Calculated properties

With optB88-vdW//r2SCAN+rVV10, we obtain for CF3COOH adsorbed on SiOCH, modeled as methylated amorphous SiO2 with 2.8 Si-CH3 and 1.4 OH per nm² (1.45 nm² of surface per supercell) (remark: not checked against measurements; one patch of a glass that a learned potential made; the slab may have a lower form) a molecular adsorption energy (negative if bound) of -0.88 eV.

Calculations on methoxo(methyl)bis(methylcyclopentadienyl)hafnium adsorbed on a full inhibitor layer of (dimethylamino)trimethylsilane (bound by SiMe3(NMe2) → SiC5H14N* + ½ H2; 2.0 per nm²) on clean tungsten (110) surface (1.48 nm² of surface per supercell) with rev-vdW-DF2//r2SCAN+rVV10 (remark: not checked against measurements) yield a molecular adsorption energy (negative if bound) of -0.54 eV.

Calculations on HfI4 adsorbed on a full inhibitor layer of 3-hexyne (bound by hexyne → C6H9* + ½ H2; 3.2 per nm²) on clean ruthenium (0001) surface (1.57 nm² of surface per supercell) with optB88-vdW//r2SCAN+rVV10 (remark: not checked against measurements) yield a molecular adsorption energy (negative if bound) of -0.73 eV.